Simulation summary

Crystal  Case  Functional  Remark  Mixing enthalpy at 0 K relative to 0.875 rock-salt SrO + 0.125 rock-salt BaO [meV per formula unit]
rocksalt SrO with 2 Sr replaced by Ba in a supercell of 16 formula units  one special quasirandom structure, stress-free  r2SCAN+rVV10  not checked against measurements  26.4